Calculated properties

[DD-r2SCAN] diamond cubic Si [Fd-3m], Se on Si's site next to Te on Si's site, net spin 0 μB at charge +2 and 1 μB at charge +1 (remark: such values missed their lab check): emission width at 0 K (electron capture at charge +2) = 0.06 eV, emission width at 0 K (hole capture at charge +1) = 0.06 eV